First-principles data

LiPd4Bi (space group #12) by DFT (r2SCAN) → heat of formation -0.32 eV per atom
Mg2HgCdS4 (space group #121) by r2SCAN+rVV10 → heat of formation -1.07 eV per atom
Sc4As3S (space group #65) by r2SCAN+rVV10 → heat of formation -1.77 eV per atom
IrAl2Si2 (space group #12) by DFT (r2SCAN) → heat of formation -0.41 eV per atom
STO (SrTiO3) (space group #38) by DFT (r2SCAN) → heat of formation -3.45 eV per atom [expt.: SrTiO3 (Pm-3m): formation enthalpy = -3.4666 eV/atom (298 K)]
G-phase Ta6Fe16Si7 by DFT (r2SCAN) → heat of formation -0.29 eV per atom
Y4TeS2 (space group #166) by r2SCAN+rVV10 → heat of formation -1.74 eV per atom
cubic perovskite BaMoO3 (space group Pm-3m) by DFT (r2SCAN) → heat of formation -2.64 eV per atom [expt.: formation enthalpy = -289 kcal/mol (298 K)]
GaMoO2 (space group #13) by DFT (r2SCAN) → heat of formation -1.44 eV per atom
HfVSi (space group #129) by DFT (r2SCAN) → heat of formation -0.78 eV per atom
Tl5Cd2Te5 (space group #12) by r2SCAN+rVV10 → heat of formation -0.35 eV per atom
TiS (space group P-6m2) by DFT (r2SCAN) → heat of formation -1.65 eV per atom [expt.: TiS (P63/mmc): formation enthalpy = -65 kcal/mol (298 K)]